DFT results

Compound  Symmetry  Method  Remark  Formation energy from the elements [eV/atom]
cubic GaCd3Au4Mg4  P-43m, No. 215  r2SCAN+rVV10  doubtful: it includes the strain energy of another functional's geometry  -0.33
Rb2SnMg2Te4  C2/m  PET-OMat-S (machine-learned potential)  -  -0.85
trigonal ZrCu2P2  P-3m1, No. 164  HSE  doubtful: it includes the strain energy of another functional's geometry  -0.77
monoclinic ZnHgCd2Te4  Pm, No. 6  HSE  -  -0.51